DFT results

We ran LDA on Cu2GaAlO4 (P-3m1) (-1% biaxial strain in the (0001) plane) (remark: doubtful) and found that its hole mass (harmonic mean over directions) is 1.384 m_e.

When a two-dimensional crystal of Sr5SnO6 is calculated with r2SCAN, the hole mass (harmonic mean over directions) is 2.503 m_e.

When brookite titanium dioxide (-0.5% biaxial strain in the (001) plane) is calculated with PBE, the hole mass (harmonic mean over directions) is 1.456 m_e. Experiment gives unstrained TiO2 (anatase, I41/amd) a hole mass of 0.8 m_e (298 K).

When Pb3ZrTi2O9 (Pmm2) is calculated with GLLB-SC (remark: doubtful), the hole mass (harmonic mean over directions) is 0.618 m_e.